Simulation summary

- clean Ge(001)-2×1, strained by −3.0% in its plane, neutral Pb atom on Ge's site, 1.20 nm² cell: RPBE//r2SCAN+rVV10 (remark: r2SCAN+rVV10 missed its lab check; includes a rearrangement of the surface) segregation energy from the ninth to the second atomic layer, negative if favourable -0.69 eV, energy of the atom in the third layer under a dimer row relative to the ninth layer -0.41 eV, energy of the atom in the fourth layer under a dimer row relative to the ninth layer -0.15 eV